{"compound": "orthorhombic Hf2ZrSiO8", "space_group": "Amm2", "method": "GGA-PBE", "CBM effective mass [m_e]": 1.09}